* Gd2(C2O4)(HPO3)2·4H2O [P-1]: r2SCAN hole mass (at 5° from c) 6.2 m_e, hole mass (at 23° from [1−10]) 45 m_e